Crystal, Symmetry, System, Functional, Result
CdHgSSe, P3m1, "(11-20) surface, 4.2 Å film", r2SCAN meta-GGA, average distance from each atom to its closest neighbor 2.500 Å; slab thickness between the outermost nuclei 2.756 Å; minimum atomic pair distance r_min 2.464 Å
Au2Ga5, -, "(001)-oriented film, thickness: approx. 10 Å, indexing: ordered cell, substitution: Ag for outermost Au", DFT (PBEsol), average distance from each atom to its closest neighbor 2.599 Å; thickness d from the bottommost to the topmost atom 8.201 Å; distance from a substituted site to the nearest host atom in the film 2.603 Å
Ni2Pd13, P-1, "(010) surface plane, 12.6 Å thin film", r2SCAN meta-GGA, average distance from each atom to its closest neighbor 2.651 Å; slab thickness between the outermost nuclei 11.94 Å; minimum atomic pair distance r_min 2.548 Å
AgAu2, Pnma, "(100) surface plane, 8.7 Å thin film", r2SCAN meta-GGA, average distance from each atom to its closest neighbor 2.823 Å; slab thickness between the outermost nuclei 7.238 Å; minimum atomic pair distance r_min 2.804 Å